Simulation summary

crystal	symmetry	system	theory	remark	result
Sb4SeTe5	P2/m	substitutional phosphorus impurity at the selenium site, 1 of 4 replaced	MACE-MPA-0+D3(BJ) (machine-learned potential)	-	ΔE_sub 1.3 eV
BiAsSeTe2	-	sheet	DFT-r2SCAN	-	formation energy from the elements -0.1 eV atom⁻¹
AlB2-type titanium diboride	P6/mmm	neutral nitrogen in an interstitial position, in the titanium-rich limit, using a cell of 24 atoms	RPBE	doubtful: it includes the strain energy of another functional's geometry	ΔE_f 5.2 eV
aluminum tantalate	-	(001) film, t ≈ 10 Å, outermost O atoms replaced with Te	DFT-PBEsol	-	CBM depth below vacuum 4.4 eV